Simulation summary

- RbCaVI$_{6}$ in P312, No. 149: DFT-HSE06 largest local magnetic moment (spin contribution) 2.091 μ_B
- Mg2NiO3 in P-3m1: HISS largest local magnetic moment (spin contribution) 1.759 μ_B
- Cu$_{2}$ZrF$_{8}$ in I422, No. 97: r2SCAN+D3(BJ)-ATM largest local magnetic moment (spin contribution) 0.785 μ_B
- HfMoO$_{4}$ in I4$_{1}$/amd, No. 141: DFT-HSE06 largest local magnetic moment (spin contribution) 1.456 μ_B
- cesium hexachlororuthenate(IV) in Fm$\bar{3}$m, No. 225, (110)-oriented surface, 7.2 Å film: DFT-PBEsol largest local magnetic moment (spin contribution) 1.297 μ_B
- copper sulfate in P2$_{1}$/m, No. 11, two-dimensional structure, 2 layers: r2SCAN+D3(BJ) (remark: not the ground state) largest local magnetic moment (spin contribution) 0.670 μ_B
- ilmenite nickel titanate in R$\bar{3}$, No. 148: DFT-HSE06 (remark: not the ground state) largest local magnetic moment (spin contribution) 1.740 μ_B; vs measured: ordered moment = 2.25 μB (ilmenite, for Ni)
- NbW$_{2}$CrN$_{2}$ in P4mm, No. 99: DFT-HSE06 largest local magnetic moment (spin contribution) 2.333 μ_B
- Cu$_{4}$ZnCdO$_{8}$ in F$\bar{4}$3m, No. 216: DFT-HSE06 largest local magnetic moment (spin contribution) 0.994 μ_B
- K$_{2}$AuMnBr$_{6}$ in P$\bar{1}$, No. 2: DFT (LDA) largest local magnetic moment (spin contribution) 3.585 μ_B
- LiCuRuBr$_{6}$ in R3, No. 146: HLE16 largest local magnetic moment (spin contribution) 1.366 μ_B
- Rb$_{2}$RhCo$_{2}$S$_{4}$ in Fmmm, No. 69: DFT-HSE06 largest local magnetic moment (spin contribution) 1.210 μ_B
- K$_{3}$Ta$_{2}$FeO$_{9}$ in P$\bar{3}$m1, No. 164: DFT-r2SCAN largest local magnetic moment (spin contribution) 2.379 μ_B
- GeSi$_{3}$ in P31m, No. 157, neutral Ge vacancy defect (site 1 of 2), 72-atom cell: DFT-HSE06 largest local magnetic moment (spin contribution) 0.000 μ_B
- NiSe2V2O10 in P-1: AM05+U largest local magnetic moment (spin contribution) 1.781 μ_B
- CoRhF$_{6}$ in R$\bar{3}$, No. 148: DFT-HSE06 largest local magnetic moment (spin contribution) 2.784 μ_B